Crystal; Case; Method; Remark; Result
monoclinic (P21/c) ZrO2 with In on 6.25% of the cation sites and compensating vacancies on 1.56% of the O sites; clamped to the polar phase's (001) plane at -2% biaxial strain, in its own lowest orientation, one quasi-random Zr30In2O63 cell; r²SCAN+rVV10; -; "mass per unit volume 6.035 g cm⁻³; effective polar vibrational mode frequency 364 1/cm"
(Zn, Nb)-codoped w-GaN with Zn on 8.33% and Nb on 4.17% of cation sites; stress-free, one quasi-random Ga42Zn4Nb2N48 cell; r²SCAN+rVV10; -; "mass per unit volume 6.103 g cm⁻³; effective polar phonon wavenumber perpendicular to c 538 1/cm; effective polar phonon frequency for E ∥ c 512 1/cm"
polar orthorhombic (Pca21) ZrO2 with La on 6.25% of the cation sites and compensating vacancies on 1.56% of the O sites; (001) film at +3% biaxial strain, one quasi-random Zr30La2O63 cell; r²SCAN+rVV10; -; "mass per unit volume 5.785 g cm⁻³; effective polar vibrational mode frequency 260 1/cm"
tetragonal (P42/nmc) HfO2 with Zr on 75% of the cation sites, with the dopants filling adjacent cation planes in turn, normal to the polar phase's a axis; stress-free, Zr24Hf8O64 cell; r²SCAN+rVV10; -; "mass per unit volume 7.207 g cm⁻³; effective polar vibrational mode frequency 189 1/cm"
solid Al(CH2tBu)2(acac) (CH2tBu has SMILES CC(C)(C)[CH2-]); molecular crystal, space group P-1, 2 formula units per primitive cell, hypothetical packing copied from the In analogue; rev-vdW-DF2; -; volumetric mass density 1.079 g cm⁻³
P21/c HfO2 with 3.12% of the cations replaced by Be, charge-balanced by O vacancies at 1.56% site concentration; stress-free, one quasi-random Hf31BeO63 cell; r²SCAN+rVV10; -; "mass per unit volume 9.935 g cm⁻³; effective polar vibrational mode frequency 348 1/cm"
amorphous Ti38B25N37; without spin; PBEsol on rescaled r²SCAN cells; "not checked against measurements; a learned potential made the glass"; specific mass 4.34 g cm⁻³
P21/c Hf0.5Zr0.5O2 with 12.5% of the cations replaced by Al, charge-balanced by O vacancies at 3.12% site concentration; clamped to the polar phase's (111) plane at 0% biaxial strain, in its own lowest orientation, one quasi-random Hf14Zr14Al4O62 cell; r²SCAN+rVV10; the monoclinic phase is strongly distorted; "mass per unit volume 7.355 g cm⁻³; effective polar vibrational mode frequency 301 1/cm"
solid Sn(C7H5O2)(Me)3 (C7H5O2 has SMILES O=c1cccccc1[O-]); molecular crystal, space group P21/c, 4 formula units per primitive cell; rev-vdW-DF2; -; "volumetric mass density 1.760 g cm⁻³; lattice constant along the unique axis 8.551 Å"
solid Zn(C11H22N2OPS)2 (C11H22N2OPS has SMILES CC(C)P([S-])(=NC(=O)N1CCCC1)C(C)C); molecular crystal, space group P-1, 2 formula units per primitive cell; rev-vdW-DF2; -; "volumetric mass density 1.403 g cm⁻³; lowest optic mode frequency at the Brillouin-zone centre 26 1/cm"
monoclinic P21/c Hf0.25Zr0.75O2 with uncompensated V_O on 3.12% of the O sites; stress-free, one quasi-random Zr24Hf8O62 cell; r²SCAN+rVV10; -; "mass per unit volume 6.884 g cm⁻³; effective polar vibrational mode frequency 354 1/cm"
erbium-doped tetragonal ZrO2 (space group P42/nmc) with Er on 6.25% of its cation sites and compensating vacancies on 1.56% of its O sites; clamped to the polar phase's (111) plane at 0% biaxial strain, in its own lowest orientation, one quasi-random Zr30Er2O63 cell; r²SCAN+rVV10; -; "mass per unit volume 6.266 g cm⁻³; effective polar vibrational mode frequency 226 1/cm"
wurtzite GaN; (0001) film at -1% biaxial strain; r²SCAN+rVV10; -; "mass per unit volume 6.244 g cm⁻³; effective polar phonon wavenumber perpendicular to c 572 1/cm; effective polar phonon frequency for E ∥ c 545 1/cm"
polar orthorhombic (Pca21) ZrO2 with Ti on 6.25% of the cation sites; (111) film at +1% biaxial strain, one quasi-random Zr30Ti2O64 cell; r²SCAN+rVV10; -; "mass per unit volume 5.884 g cm⁻³; effective polar vibrational mode frequency 287 1/cm"
wurtzite GaN with Ca on 12.5% of the cation sites and Ti on 12.5% of the cation sites; stress-free, one quasi-random Ga36Ca6Ti6N48 cell; r²SCAN+rVV10; -; "mass per unit volume 5.301 g cm⁻³; effective polar phonon wavenumber perpendicular to c 513 1/cm; effective polar phonon frequency for E ∥ c 477 1/cm"
monoclinic P21/c phase of HfO2 with 3.12 cat.% Sn and an uncompensated O-vacancy site fraction of 3.12%; stress-free, one quasi-random Hf31SnO62 cell; r²SCAN+rVV10; -; "mass per unit volume 10.061 g cm⁻³; effective polar vibrational mode frequency 345 1/cm"